When Nb₃Au(111) with a Ti₅Si₃(0001) overlayer is calculated with r²SCAN+rVV10, the work of separation is 4.50 J/m², the shortest distance across is 2.52 Å and the contact potential is 0.425 eV.
When the hexagonal Co(0001)/InGaAs₂(100) [zincblende (110)] interface is calculated with r²SCAN+rVV10 with HSE06 band edges (remark: this method failed a lab check: a barrier's change between two metals on one substrate), the electron barrier is -0.111 eV and the hole barrier is 0.670 eV.
When the RuB₂(110)/hexagonal GaN(11-20) interface is calculated with r²SCAN+rVV10 with HSE06 band edges (remark: this method failed a lab check: a barrier's change between two metals on one substrate), the electron barrier is 0.896 eV and the hole barrier is 2.30 eV.
When Fd-3m CoAl2O4(110) on P-4m2 AlGaAs2(112) [zincblende (110)] is calculated with r²SCAN+rVV10 with HSE06 band edges, the valence offset (film less substrate) is -2.08 eV and the conduction offset (film less substrate) is 1.25 eV.
When Ba₂PbO₄(001) with an Ag(100) overlayer is calculated with r²SCAN+rVV10, the shortest distance across is 2.38 Å and the interface dipole is 1.90 eV.
We ran r²SCAN+rVV10 on AlInAs₂(100) [zincblende (110)] with a RuSb₂(010) overlayer and found that its work of separation is 1.40 J/m², its shortest distance across is 2.58 Å and its interface dipole is -0.194 eV.
When I-42d AgGaSe2(101) on P42/mnm TiO2(110) is calculated with r²SCAN+rVV10 with HSE06 band edges, the valence offset (film less substrate) is 2.65 eV and the conduction offset (film less substrate) is 0.660 eV.
We ran r²SCAN+rVV10 with HSE06 band edges on I4/mmm TiAl3(101) on R-3m Ge4As2Te7(0001) (remark: this method failed a lab check: a barrier's change between two metals on one substrate) and found that its hole barrier is 0.0722 eV.
When the amorphous HfO₂/CuZn interface is calculated with r²SCAN with HSE06 band edges (remark: a learned potential made the glass; doubtful), the hole barrier is 3.98 eV.
We ran r²SCAN+rVV10 with HSE06 band edges on the triclinic HfZrO₄(001) [baddeleyite (001)]/CuBS₂(101) interface and found that its valence offset (film less substrate) is -2.36 eV and its conduction offset (film less substrate) is 0.272 eV.
When the a-SiO₂/a-HfO₂ interface with Sr–Ga oxide interlayer (cation ratio 75:25) is calculated with r²SCAN (remark: a learned potential made the glass), the threshold shift is -0.777 V, the added thickness is 2.36 Å and the energy per cation from its crystalline oxide is -0.849 eV.
When rhombohedral Zr₃N [R-3c] is calculated with r²SCAN (remark: the crystal is unstable), the energy given off on taking up solid Mg is 0.09 eV per Mg atom.
When GaP(110) with an InGaP₂(100) [zincblende (110)] overlayer is calculated with r²SCAN+rVV10, the work of separation is 2.02 J/m², the shortest distance across is 2.33 Å and the interface dipole is 0.123 eV.
We ran r²SCAN+rVV10 with HSE06 band edges on a MgI₂/MgAl₂S₄ van der Waals heterostructure and found that its electron barrier from the lower sheet into the upper is 0.424 eV.
We ran HSE06 on Ge4Te3Se [P2/c] and found that its calculated least direct gap is 0.67 eV and its calculated band gap with spin-orbit coupling is 0.55 eV.
We ran r²SCAN+rVV10 on cubic C(100) with a HfSe₃(001) overlayer, lattice match 2 and found that its work of separation is 0.673 J/m², its shortest distance across is 1.96 Å and its interface dipole is -0.426 eV.